First-principles data

According to RPBE, a lone Bi ad-atom on Cu(111) (remark: the same calculation in r2SCAN+rVV10 missed its lab check on barriers) has a hopping diffusion barrier in the easiest direction of 0.035 eV.
According to PBEsol, a homoepitaxial Pt adatom on Pt(111) under 3% biaxial compressive strain (remark: not checked against measurements) has a hopping diffusion barrier in the easiest direction of 0.266 eV.
At the r2SCAN+rVV10 level, an isolated Co adatom on a pseudomorphic W monolayer on Mo(110) (remark: not checked against measurements; functionals disagree on its spin; the added element's arrangement is assumed) shows a hopping diffusion barrier in the easiest direction of 0.553 eV.
At the RPBE level, an isolated Cu adatom on a pseudomorphic Mo monolayer on Ta(110) (remark: not checked against measurements; the added element's arrangement is assumed) shows a hopping diffusion barrier in the easiest direction of 0.244 eV.
According to r2SCAN+rVV10, a single Ir adatom on Rh(111) under 3% of biaxial compression (remark: not checked against measurements; the program warned about an electronic state; functionals disagree on its spin; the slab's magnetism may be an artefact) has a hopping diffusion barrier in the easiest direction of 0.181 eV.
At the r2SCAN+rVV10 level, a single Cu adatom on one layer of pseudomorphic Au on Ru(0001) (remark: not checked against measurements; the added element's arrangement is assumed) shows a hopping diffusion barrier in the easiest direction of 0.093 eV.
According to r2SCAN+rVV10, a single Au_ad on clean W2N(001) (β-Mo2N type, tetragonal) (remark: this method missed its lab check on barriers; the slab's magnetism may be an artefact; the surface is metastable, as it has a lower form) has a hopping diffusion barrier in the easiest direction of 0.842 eV and a hopping diffusion barrier in the second easiest direction of 0.849 eV.
At the rev-vdW-DF2 level, an adsorbed Ni monomer on fully H-capped Si(111) (one H per topmost Si) (remark: the same calculation in r2SCAN+rVV10 missed its lab check on barriers; the adatom is metastable, as it's lower once it enters or rearranges the surface; it lies within the top layers, so is no ordinary adatom) shows a hopping diffusion barrier in the easiest direction of 0.108 eV.